boron- and fluorine-doped TiO2 anatase (1 B in place of titanium and 1 F in place of oxygen in 8 formula units), lowest arrangement found, stress-free, space group P1, the ideal anatase cell's axes a ≤ b by r2SCAN+rVV10 (remark: not checked against measurements) => unit-cell dimension a 3.776 angstrom, cell parameter along the b axis 3.790 angstrom, cell parameter along the c axis 9.421 angstrom, volume per formula unit 33.69 Å^3, largest departure of a unit-cell angle from 90° 1.6 deg
bare Mo(110), reaction [C5H7O2]* + MoO2Cl2 → Cl* + [C5H7O2]MoO2Cl* at a full inhibitor layer of acetylacetone (enol) (bound by Hacac → C5H7O2* + ½ H2; 3.3 per nm²), 1.54 nm² cell by r2SCAN+rVV10 (remark: an unconfirmed saddle) => shorter reacting Mo-O distance at the transition state 2.78 angstrom, longer forming-or-breaking Mo-O distance at the TS 3.12 angstrom, shorter reacting Mo-Cl distance at the transition state 2.44 angstrom, longer forming-or-breaking Mo-Cl distance at the TS 2.50 angstrom
Si(110) surface with all other surface sites capped by H, reaction GeCl2(g) → GeCl2* (addition to dangling bonds; the Ge atom bridges the two sites) at two bonded surface atoms (bare Si and bare Si), 1.25 nm² cell by r2SCAN+rVV10 => TS bond distance Ge-Si, shorter of the two bonds formed in the reaction 2.56 angstrom, distance between Ge and Si at the transition state, the longer of two bonds the reaction forms 3.31 angstrom, lower bound on ν_imag at the transition state 71 cm^-1
one Cd atom on a free-standing trigonal-prismatic (1H) WS2 monolayer missing one S atom from its upper face, where it lands from below by r2SCAN+rVV10 (remark: this method missed its lab check) => height above the mid-plane of the sheet -4.49 angstrom
amorphous InGaZnO4 generated with a cooling rate of 3 K/ps, In atom (bonded to 6 O; 3.98 Å from the defect) at interstitial H (charge +1; as a hydroxyl; nearest metals Zn at 2.3 Å, In at 2.7 Å, In at 2.7 Å, In at 2.8 Å and Zn at 3.0 Å) by r²SCAN (remark: not checked against measurements; a learned potential made the glass; without the cell's charged background, about 0.2 eV higher per unit of positive charge; with the core hole its sign may differ) => initial-state chemical shift of the In 1s binding energy from its mean in the defect-free film -0.06 eV, initial-state In 1s core-level binding energy shift relative to the same atom in the defect-free structure 0.07 eV
pyrite-type OsO2, r2SCAN structure by PBEsol => G/A (ballistic) across (001) 0.509 ×10¹⁵ S/m², G/A (ballistic) across (110) 0.503 ×10¹⁵ S/m², G/A (ballistic) across (111) 0.499 ×10¹⁵ S/m²
interstitial H near the interface of amorphous SiO2 on amorphous InGaZnO4 (model 2), 0.2 Å into the amorphous InGaZnO4 from interface 1, bonded to 1 O at charge +1, bonded to 1 In + 1 Zn at charge -1 by HISS (remark: one site in one model; one charge is only metastable; the glass itself may hold the carrier; includes a wider rearrangement of the stack; the same calculation in HSE06 missed its lab check) => (+1/-1) charge transition level above the VBM of amorphous InGaZnO4 3.87 eV
pristine Cu(111), reaction HfCl4 → HfCl3* + Cl* at a full inhibitor layer of butylphosphonic acid (bound by BuPO3H2 → PC4H10O3* + ½ H2; 5.4 per nm²), 1.48 nm² cell, gas at 10 Pa by transition-state theory on optB88-vdW//r2SCAN+rVV10 (remark: not checked against measurements; from a constrained structure, not a true saddle; the final products' energy is unknown; the inhibitors move aside, over an unknown barrier; the top may be a constrained point on the way into the layer; with estimated vibrations) => log₁₀ of the net reaction rate per surface site (s⁻¹) at 150 °C, side reactions ignored -36.0, log₁₀ of the net reaction rate per surface site (s⁻¹) at 250 °C, side reactions ignored -29.1, log₁₀ of the net reaction rate per surface site (s⁻¹) at 350 °C, side reactions ignored -24.3
polar orthorhombic HfO2 [Pca21, No. 29], Al replacing Hf, charge 0, spin 1/2, about C1 symmetry, nucleus: Hf with 7 O at 2.04 to 2.27 Å, 3.69 Å from the atom with the most spin by r2SCAN on HSE06 geometries (remark: a lower, rearranged state exists; the electron may be partly the host's own) => spin density integrated over the atom's Voronoi cell -0.001 electrons
a shorted capacitor of polar (Pca21) Hf0.5Zr0.5O2 (001) between Ti-ended TiN(111) electrodes, 4 cation planes thick, ordered alloy, rock-salt TiN strained to fit the film, abrupt single-domain model, polarization counted from cubic fluorite, polarity named as it started, at the interface that the polarization points toward by r2SCAN+rVV10 (remark: not checked against measurements; the film didn't stay uniform, so its phase and any polarization are only the starting ones; the film reconstructed here) => interface distance d from the film's terminal cations to the electrode's first atomic layer 2.65 angstrom, corrugation of the electrode plane nearest the film 0.21 angstrom, total Bader charge in the interface-side half of the electrode slab 5.87 e/nm², average net charge on the film's outermost oxygen atoms from Bader analysis -1.42 e, signed distance from the film's outermost cation plane to its outermost oxygen atom (outward positive) 1.56 angstrom
the gas-phase dissociative ionization e⁻ + Pd(PF3)2 → Pd(PF3) + PF3⁺ + 2 e⁻ by r2SCAN-D4//ωB97X-D3(BJ) (remark: not checked against measurements) => thermochemical threshold at 0 K 12.49 eV
Nb(110) with a terrace F coverage of 0.8 nm⁻², etch step *NbOF + *F → NbOF2(g) (the Nb is an adatom, and takes F from the terrace), 1.23 nm² cell by RPBE//r2SCAN+rVV10 (remark: not checked against measurements) => ΔEr for forming the adsorbed products, before they desorb 0.52 eV
TiSi2 [Fddd, No. 70], O atoms randomly occupying interstitial sites, 11.9 per 100 lattice sites by PBEsol (remark: the interstitials may not be on their most stable site; not fully relaxed) => typical nearest-neighbor distance d(O–O) 3.40 angstrom, typical shortest O–Ti distance for each O atom 2.06 angstrom, typical shortest O–Si distance for each O atom 1.72 angstrom, typical nearest-neighbor distance d(Ti–Ti) 3.15 angstrom, typical shortest Ti–Si distance for each Ti atom 2.53 angstrom, typical nearest-neighbor distance d(Si–Si) 2.47 angstrom
reaction Ru(dmpd)2* → Ru(CH3C(CH)CHC(CH2)CH3)(dmpd)* + H* on Ru(0001) precovered with 7.5 NH per nm², 1.59 nm² cell, dmpd: 2,4-dimethylpentadienyl by RPBE//rev-vdW-DF2 (remark: the barrier may be too high, as the path starts above the reactants' lowest state) => transition-state level on the energy profile, with the gas-phase reactant as zero 2.84 eV
beta-Si3N4, Si-on-N antisite, on the N site with 3 Si neighbours at a mean 1.73 Å, net spin 1 μB at charge 0 and 0 μB at charge -1, in a metastable form at charge -1 by HISS (remark: one charge is never the lowest (negative U); such values missed their lab check) => classical (Franck-Condon) emission energy for radiative electron capture at charge 0 1.05 eV, E_abs for electron photoemission to the conduction band from q = -1 (vertical) 2.55 eV, vertical emission energy for radiative hole capture at charge state -1 4.08 eV, vertical absorption energy for exciting a valence band electron to the defect at charge 0 5.57 eV
bare Ir(111), N atom (bonded to 2 C and Ti, and to Ir of the surface; one of 3 alike) of intact adsorbed Ti(NMe2)4, coverage 0.98 per nm² by r2SCAN+rVV10 => internuclear distance of the nitrogen-carbon bond 1.47 angstrom, internuclear distance of the nitrogen-titanium bond 2.04 angstrom, N(adsorbate)-Ir(surface) bond distance 2.15 angstrom, height relative to the topmost heavy atom of the surface before adsorption 2.3 angstrom